Calculated properties

- Sc2WO6 [Pbcn]: r2SCANh calculated minimum direct band gap 4.21 eV, crystallographic density D_x 5.95 g/cm^3
- silicon disulfide (SiS2) [I-4, no. 82]: hybrid DFT (HSE06) calculated minimum direct band gap 3.87 eV, crystallographic density D_x 1.83 g/cm^3, energy relative to the most stable decomposition products 28 meV/atom; vs measured: SiS2 (Ibam): density = 2.02 g/cm³ (298 K)
- high-pressure orthorhombic iron tetraphosphide: hybrid DFT (HSE06) calculated minimum direct band gap 2.18 eV; vs measured: FeP4 (monoclinic, P21/c): band gap = 0.32 eV (300 K, thermal gap, twice the resistivity activation energy, resistivity vs temperature)
- KTl2Pt2Ir3Te10 [C2/m, no. 12]: hybrid DFT (HSE06) calculated minimum direct band gap 0.55 eV
- magnesium hafnate (MgHfO3) [R3c, no. 161]: hybrid DFT (HSE06) calculated minimum direct band gap 6.94 eV
- Cs2TlCuTiTe4 [P2_12_12_1, no. 19]: hybrid DFT (HSE06) calculated minimum direct band gap 2.24 eV, calculated band gap with SOC 2.00 eV
- vanadium tetraphosphide (VP4) [C2/c, no. 15]: hybrid DFT (HSE06) calculated minimum direct band gap 1.26 eV
- Cd2AsI [P-4m2]: hybrid DFT (HSE06) calculated minimum direct band gap 1.43 eV, calculated band gap with SOC 1.27 eV
- HfGeBr4Cl2 [P1, no. 1]: hybrid DFT (HSE06) calculated minimum direct band gap 3.95 eV
- Li2AuAlSb2 [I-42d, no. 122]: hybrid DFT (HSE06) calculated minimum direct band gap 0.86 eV, crystallographic density D_x 6.20 g/cm^3
- Li2HgSiSe4 [P-42m, no. 111]: hybrid DFT (HSE06) calculated minimum direct band gap 2.17 eV
- Cd2GeSiAs4 [I-4]: HSE06+D3 calculated minimum direct band gap 1.22 eV, calculated band gap with SOC 1.16 eV, crystallographic density D_x 5.50 g/cm^3, energy relative to the most stable decomposition products 0 meV/atom
- O3-NaVS2 [R-3m]: hybrid DFT (HSE06) calculated minimum direct band gap 1.38 eV
- Al4GeSiTe2 [Cm, no. 8]: hybrid DFT (HSE06) calculated minimum direct band gap 1.28 eV
- Cs2MgCdAu2Te4 [C222, no. 21]: r2SCANh calculated minimum direct band gap 3.24 eV, calculated band gap with SOC 2.72 eV, crystallographic density D_x 5.87 g/cm^3, energy relative to the most stable decomposition products 3 meV/atom
- CdGa2GeAs4 [Pmn2_1, no. 31]: hybrid DFT (HSE06) calculated minimum direct band gap 0.97 eV